First-principles data

Q: What does DFT-PBEsol give for a substitutional Ta impurity at the Al site (TaAl) in aluminum antimonide [F-43m, no. 216] (neutral defect with 2 unpaired electrons)?
A: The shortest Ta–Sb distance around Ta (×4) is 2.71 angstrom and the harmonic tantalum–antimony stretch constant for the 4 closest antimony atoms is 7.8 eV/Å².